{"compound": "alpha-cristobalite SiO2 (101) surface carrying 4.9 × 10¹⁴ single silanols/cm²", "system": "band of the rock of CH3 bonded to N (mixed with the antisymmetric N-C stretch of CH3 bonded to N; the 3rd highest in wavenumber of 3 such; one mode per cell) at the reacting site after the step O-SiMe3* + Sn(NMe2)4 → O-Sn(NMe2)3* + SiMe3(NMe2) (earlier: SiMe3(NMe2) binds at O-H and loses NMe2 as HNMe2), simulation cell of 1.6 nm²", "method": "rev-vdW-DF2", "remark": "not checked against measurements; the product may have lower forms", "IR intensity per cell with the field normal to the surface [km/mol]": 130}
{"compound": "polar orthorhombic (Pca21) ZrO2 with N on 3.12% of the anion sites and Cl on 3.12% of the anion sites", "system": "stress-free, Zr32O60N2Cl2 cell", "method": "HSE06", "remark": "not checked against measurements", "direction-averaged optical permittivity": 4.83}
{"compound": "distorted form of the adsorbate-free c-TaN(100) surface", "system": "C atom (bonded to N and 3 C; one of 2 alike) of intact adsorbed SiH2(NHtBu)2, surface coverage 0.65 nm⁻²", "method": "RPBE ΔSCF on r2SCAN+rVV10 geometries", "remark": "not checked against measurements; the thin slab distorts; the surface is metastable, as it has a lower form; the slab is probably too thin, so it may be 0.4 eV off; the hole is probably overscreened in this small cell", "core-level C 1s binding-energy shift (relative to C bonded to N and 3 C in gaseous SiH2(NHtBu)2, after adding the adsorbate-free surface's work function) [eV]": -0.60}
{"compound": "oxygen vacancy with incorporated sulfur near the interface between amorphous La2O3 and the amorphous SiO2 beneath it", "system": "1.8 Å deep in a-La2O3, measured from interface 1", "method": "HISS", "remark": "one site in one model; the defect moves or rebonds away from this site; includes a wider rearrangement of the stack; its depth differs with its charge; not checked against measurements", "energy required to remove the S atom to a free neutral atom at fixed defect charge 0 [eV]": 8.07, "energy released on binding a free S atom, with the Fermi level at the conduction-band minimum of amorphous La2O3 [eV]": 8.07}
{"compound": "Si(001)-(2×1) with all other surface sites capped by H", "system": "reaction PCl3(g) → PCl2* + Cl* (dissociative adsorption) at neighbouring atoms of two dimers in one row (bare Si and bare Si), surface supercell of 2.36 nm²", "method": "r2SCAN+rVV10", "zero-point energy correction to the activation energy from the adsorbed state [eV]": -0.01, "zero-point vibrational contribution to the energy of the activated complex, relative to the separated reactants [eV]": 0.02, "zero-point energy correction to the adsorption energy before reaction [eV]": 0.03, "zero-point energy correction to the reaction energy from the separated reactants to the product [eV]": 0.04}
{"compound": "ordered Hf0.5Zr0.5O2", "space_group": "Pc, no. 7", "system": "F–C defect pair (FO–CO), polar orthorhombic phase, Hf and Zr in alternate (001) planes, charge -2, spin 1/2, on the O site with 1 Hf and 2 Zr at a mean 2.11 Å and the O site with 2 Hf and 2 Zr at a mean 2.19 Å, about C1 symmetry, nucleus: O with 2 Zr at 2.01 to 2.20 Å and 1 Hf at 2.08 Å, 2.2 Å from the atom with the most spin", "method": "PBEsol on HSE06 geometries", "Fermi contact hyperfine coupling a_iso of ¹⁷O [MHz]": -4.16, "¹⁷O dipolar hyperfine coupling T (A∥ = a_iso + 2T) [MHz]": -3.15, "quadrupolar coupling constant χ of oxygen-17 [MHz]": 1.58, "integrated spin magnetization in the atom's Voronoi volume [electrons]": 0.051}
{"compound": "tetragonal (P42/nmc) Hf0.5Zr0.5O2 with N on 3.12% of the anion sites and F on 3.12% of the anion sites", "system": "stress-free, one quasi-random Hf16Zr16O60N2F2 cell", "method": "LDA", "remark": "the same calculation in r2SCAN+rVV10 missed its lab check; the tetragonal cell is distorted, and is tetragonal only on average", "average clamped static dielectric constant": 37.0, "smallest principal value of ε_r^S (static)": 20.7, "second-largest principal static permittivity at constant strain": 41.6, "ε_max^S (static, largest principal value)": 48.6}
{"compound": "sinoite (Si2N2O)", "system": "Al–Al defect pair (AlSi–AlSi), most favourable atomic arrangement for each defect charge", "method": "HSEsol", "remark": "the supercell may bias an open shell's anisotropy; not checked against measurements", "lowest principal value of the elastic dipole tensor for q = +1, E_F = E_VBM (positive = expansive) [eV]": 4.8, "intermediate principal double-force moment of the defect (elastic dipole, positive = expansive), charge +1, Fermi level at the top of the valence band [eV]": 10.2, "most positive principal value of the elastic dipole tensor for charge state +1, Fermi level pinned at the VBM (positive for an expansive defect) [eV]": 13.7}
{"compound": "N_O point defect close to the interface of amorphous SiO2 on amorphous InGaZnO4", "system": "1.3 Å deep in a-InGaZnO4, measured from interface 1", "method": "TASK", "remark": "one site in one model; the glass itself may hold the carrier; includes a wider rearrangement of the stack; an unsure charge correction; its depth differs with its charge; the same calculation in HSE06 missed its lab check", "E(+3/0) − E_V, with E_V of amorphous InGaZnO4 [eV]": 0.91, "E(+2/0) − E_V, with E_V of amorphous InGaZnO4 [eV]": 0.63}
{"compound": "PbZr0.5Ti0.5O3(001) thin-film capacitor (polar tetragonal P4mm phase) with Co-terminated CoAl(001) electrodes at zero bias (short circuit)", "system": "16 cation planes thick, ending in (Zr,Ti)O2 below and PbO above, ordered alloy, CsCl-type CoAl strained to fit the film, abrupt single-domain model, polarized away from the top interface, planes counted from the interface that the polarization points away from", "method": "r2SCAN+rVV10", "remark": "not checked against measurements", "local cation–anion polar displacement normal to the interface at cation plane 13 [Å]": 0.41, "local cation–anion polar displacement normal to the interface at cation plane 14 [Å]": 0.31, "local cation–anion polar displacement normal to the interface at cation plane 15 [Å]": 0.41, "local cation–anion polar displacement normal to the interface at cation plane 16 [Å]": 0.27}
{"compound": "initially bare 4H-SiC(11-20) after adsorption of 18.6 Cl per nm²", "system": "removal of one surface atom as CCl4(g), cell area 1.07 nm²", "method": "HSE06//r2SCAN+rVV10", "remark": "not checked against measurements; a rebuilt layer, which a real surface needn't reach; an upper bound", "ΔE_removal at the most favorable site found, with any ligands drawn from the surface [eV]": 3.98}
{"compound": "Ru", "space_group": "P63/mmc", "system": "Ti-P pair (Ti on Ru's site and P on Ru's site), 96-site supercell, 4.06 Å apart, on lattice sites 4.27 Å apart, sharing 3 host neighbours", "method": "r2SCAN", "remark": "this method missed its lab check on indium's pairs in Cu and Ag; the interaction reaches far, so further shells and periodic images may matter", "E_b (positive if bound) [eV]": -0.219}
{"compound": "gas-phase protolysis Pt(acac)2 + H2O2 → Pt(acac)(OOH) + Hacac", "system": "Hacac: acetylacetone (enol), acac: acetylacetonate", "method": "r2SCAN-D4//ωB97X-D3(BJ)", "remark": "the same calculation in ωB97M-V missed its lab check on transition metals' reaction enthalpies", "ΔH_rxn at 298 K [kJ/mol]": 124.7}
{"compound": "unsupported (100) nanosheet comprising 6 cationic layers of antipolar Pbca-HfO2", "system": "HF adsorbed on both surfaces at 1 per 26 Å² each, indexed to lattice parameters 10.0, 5.2 and 5.0 Å", "method": "one-shot HSE06 on r2SCAN+rVV10 orbitals and geometries", "remark": "not checked against measurements; the bare film is only metastable", "average adsorption energy E_ads per HF molecule, referenced to the clean slab (negative if favourable) [eV]": -2.307}
{"compound": "Al7BN8", "space_group": "Cm, no. 8", "system": "Mn-for-Al substitution (MnAl), alloy with ordered site occupancy, 4b crystallographic site with 4 adjacent nitrogen atoms, 1.90 Å away on average", "method": "DD-RSH-CAM", "remark": "this method missed its lab check on levels", "ZPL (e⁻ capture at q = 0) [eV]": 3.63, "Franck–Condon relaxation energy on electron trapping by the 0 charge state [eV]": 0.92, "mean phonon energy of the q → q − 1 electron-capture transition with q = 0 [meV]": 88, "lower-bound estimate of the Huang–Rhys parameter S for electron trapping in charge state 0": 10.4, "configuration-coordinate crossing-point barrier for electron capture by the 0 charge state [eV]": 1.98, "peak photon energy emitted if electron capture by the 0 charge state is radiative [eV]": 2.71}
{"compound": "InP", "system": "Hf-for-In substitution (HfIn), charge +1, atom: In with 4 P at 2.55 to 2.60 Å, 4.2 Å from the defect", "method": "PBEsol ΔSCF on r2SCAN geometries", "remark": "such values missed their lab check, which had only other elements; one k-point can split like atoms by about 0.3 eV", "In 3d XPS chemical shift relative to the defect-free host [eV]": 0.27}
{"compound": "bare W(110)", "system": "band of the in-plane vibration of H bonded to three W (mixed with the up-and-down vibration of H bonded to three W; the higher in wavenumber of 2 such; one mode per cell) at the reacting site after the step EtSH → SEt* + H* (EtSH dissociates at a bond to H), 1.1 nm² cell", "method": "rev-vdW-DF2", "remark": "such values missed their lab check in r2SCAN+rVV10; the product may have lower forms", "harmonic frequency ω [cm-1]": 877}
{"compound": "cleavage of SiH2I2* into SiHI2* + H* on a NiSi2(111) slab terminated by Si and pre-covered by 5.2 CH2CHCH2 per nm²", "system": "A = 1.15 nm²", "method": "harmonic transition-state theory on r2SCAN+rVV10//rev-vdW-DF2", "remark": "the same calculation in rev-vdW-DF2 missed its lab check on clean surfaces' barriers; the layer has a lower arrangement that the search missed; the surface itself rearranges; the search may have missed a lower arrangement of the layer; the barrier may be too low, as DFT didn't follow the whole path", "log10(s_r) at 300 °C, with s_r the reactive sticking coefficient without blocking by the layer": -9.3}
{"compound": "step MoBr4* + H* → MoBr3* + HBr* on Mo(110) with a preadsorbed H coverage of 10.7 nm⁻²", "system": "A = 1.12 nm²", "method": "harmonic transition-state theory on r2SCAN+rVV10//rev-vdW-DF2", "remark": "the same calculation in rev-vdW-DF2 missed its lab check on clean surfaces' barriers; it may split as it lands; the barrier may be too high, as the path starts above the reactants' lowest state; no saddle, and the path may rise further; may be too fast, as any rise to the separated fragments isn't counted", "log10 of the forward rate constant in s⁻¹ at 200 °C, per site at unit coverages": -23.1, "log10 of the forward rate constant in s⁻¹ at 300 °C, per site at unit coverages": -16.5, "log10 of the forward rate constant in s⁻¹ at 400 °C, per site at unit coverages": -11.9}
{"compound": "hydroxylated monoclinic ZrO2(-111), with 4.5 bridging OH per nm²", "system": "Si atom (bonded to 2 H and N, and to 2 O of the surface) of intact adsorbed SiH3(NiPr2), coverage 0.75 per nm²", "method": "HSE06 ΔSCF on r2SCAN+rVV10 geometries", "remark": "its lab check passed, but had no case like this; a bond of the surface opens", "Si 2p3/2 core-level binding energy (CLBE, from the surface's pre-adsorption vacuum level, aligned to one measured peak) [eV]": 105.56}
{"compound": "thermal ALD of TiSi on Si-terminated TiSi(210) (axes b < c < a) from TiCpCl3, then SiH4", "system": "doses: 10 Pa for 2 s then 100 Pa for 10 s, with 5 s purges", "method": "a mean-field microkinetic model on RPBE//rev-vdW-DF2 (worse than guessing on published processes)", "remark": "this model missed its lab check; the model has no sink for the precursor's carbon, so any that stays limits growth; some by-products' volatility is assumed; no growth of TiSi; that may be false, as this functional puts deposition too far uphill", "net GPC (Si, 100 °C) [atoms/nm²]": 0.00, "net GPC (Ti, 100 °C) [atoms/nm²]": 0.00, "net GPC (Si, 400 °C) [atoms/nm²]": 0.045, "net GPC (Ti, 400 °C) [atoms/nm²]": 0.022}
{"compound": "TiAlN2", "space_group": "I4_1/amd, no. 141", "system": "Sb in an interstitial position (Sb_{i}), alloy with an ordered atomic arrangement", "method": "optB86b-vdW on r2SCAN geometries", "remark": "not checked against measurements; it pushes an atom of N off its site", "dissolution energy of Sb, referenced to bulk Sb [eV]": 13.86}
{"compound": "interstitial H in amorphous In2O3 (in cells of 150 atoms)", "system": "charge -1, as a hydroxyl whose O is bonded to In at 2.05 Å, In at 2.09 Å, with the next O 1.42 Å from H", "method": "r2SCAN", "remark": "a learned potential made the glass; this method's wavenumbers just missed their lab check", "O-H stretching frequency in the harmonic approximation [cm-1]": 2748, "d(O–H) [Å]": 1.007, "Bader charge of H [e]": 0.63}
{"compound": "F on O's site in amorphous InGaZnO4 of low density (5.24 g/cm³)", "system": "at an O site originally bonded to Ga at 1.83 Å, Zn at 1.98 Å, In at 2.05 Å", "method": "r2SCAN", "remark": "a learned potential made the glass; not checked against measurements; one site in one model", "Fermi level, counted upwards from the conduction band minimum, at which the ion takes two electrons and parts into a neutral O vacancy and a distant ion (charge +1) [eV]": 0.37}
{"compound": "Zn2SnO4 (P4122) with Mo replacing 12.5% of the Sn atoms, i.e. 1.5×10²¹ Mo atoms per cm³", "system": "regularly spaced neutral dopants, constrained to the pristine r2SCAN cell, no SO coupling", "method": "TASK on r2SCAN geometries", "remark": "not checked against measurements", "calculated mean energy of the second-lowest spin-majority Mo d level within the gap, measured from the valence-band maximum [eV]": 2.78, "calculated bottom of the second-lowest majority-spin Mo d level in the gap (above the valence band edge) [eV]": 2.75, "calculated top of the second-lowest majority-spin Mo d level in the gap (above the valence band edge) [eV]": 2.80, "occupation of the second-lowest majority-spin Mo d level in the band gap [%]": 0.0, "share on Mo of the second-lowest majority-spin Mo d level in the gap [%]": 76}
{"compound": "dissociation of adsorbed O3 into O2* and O* on Rh(211) bearing 1.7 hexafluoroacetylacetonate per nm²", "system": "1.78 nm² cell, hfac: hexafluoroacetylacetonate", "method": "RPBE//rev-vdW-DF2", "remark": "the layer has a lower arrangement that the search missed; the search may have missed a lower arrangement of the layer", "activation barrier for the back reaction starting from separately adsorbed products [eV]": 2.40, "apparent activation energy relative to the gas-phase reactant [eV]": -2.30}
{"compound": "SiH3CH3 adsorbed on Si-terminated tetragonal MoSi2(112) precovered with 3.6 (Cp) per nm²", "system": "1.65 nm² cell", "method": "r2SCAN+rVV10//rev-vdW-DF2", "remark": "the same calculation in rev-vdW-DF2 missed its lab check on clean surfaces; the search may have missed a lower arrangement of the layer", "E_ad (negative = bound) [eV]": -0.32}
{"compound": "OH-terminated amorphous Al2O3 (7.2 OH nm⁻²)", "system": "band of the O-H stretch of hydrogen-bonded OH bonded to two Al (the lower in wavenumber of 2 such; one mode per cell) at the reacting site after the step O-H* + HfCl4 → O-HfCl3* + HCl, simulation cell of 1.1 nm²", "method": "PBEsol", "remark": "such values missed their lab check in r2SCAN+rVV10; one small patch, and a learned potential made the glass; other bonds also changed, which the equation doesn't show; the product may have lower forms", "harmonic frequency ω [cm-1]": 2524}
{"compound": "amorphous In-Ga oxide (In:Ga = 2:1)", "system": "13 O atoms (those within 4 Å of the defect) at interstitial H (charge -1; as H on metal; nearest metals In at 1.8 Å, Ga at 2.5 Å, Ga at 2.8 Å, Ga at 2.9 Å and Ga at 3.0 Å)", "method": "r2SCAN", "remark": "not checked against measurements; a learned potential made the glass; usually not the lowest form at this charge; includes a lasting rearrangement of the glass; without the cell's charged background, about 0.2 eV higher per unit of positive charge", "average initial-state O 1s BE shift vs. the same atoms in the defect-free cell [eV]": 0.12}
{"compound": "4-layer GaSe with AbbA BccB CbbC BccB stacking", "system": "sites labeled bottom to top, uppercase for anions and lowercase for cations", "method": "r2SCAN+rVV10", "remark": "not checked against measurements", "share of the CBM partial charge density in layer 1 from the bottom [%]": 20, "share of the CBM partial charge density in layer 2 from the bottom [%]": 32, "share of the CBM partial charge density in layer 3 from the bottom [%]": 30, "share of the CBM partial charge density in layer 4 from the bottom [%]": 18}
{"compound": "diamond-cubic Ge", "space_group": "Fd-3m", "system": "Al on Ge's site next to interstitial F, at the measured lattice, charge 0, C1 but nearly Cs symmetry, local vibrational mode: the highest of 4, shared by the defect's Al and F", "method": "r2SCAN", "remark": "the cell may be too small", "harmonic frequency ω [cm-1]": 643, "harmonic vibrational frequency (64-site supercell, single k-point) [cm-1]": 644}
{"compound": "gas-phase ligand exchange AlH(CH3CH(CH3)O)(CH3) + BH3 → AlH2(CH3CH(CH3)O) + BH2CH3", "method": "collision-limit rate theory on CCSD(T)//ωB97X-D3(BJ)", "remark": "not checked against measurements; no saddle was found, and the real rate may be far lower; the pair may be trapped as a complex", "base-10 logarithm of an upper limit to the limiting high-pressure rate constant k_∞ in cm³ molecule⁻¹ s⁻¹ at 100 °C": -9.2, "base-10 logarithm of an upper limit to the limiting high-pressure rate constant k_∞ in cm³ molecule⁻¹ s⁻¹ at 200 °C": -9.2, "base-10 logarithm of an upper limit to the limiting high-pressure rate constant k_∞ in cm³ molecule⁻¹ s⁻¹ at 300 °C": -9.1, "base-10 logarithm of an upper limit to the limiting high-pressure rate constant k_∞ in cm³ molecule⁻¹ s⁻¹ at 400 °C": -9.1}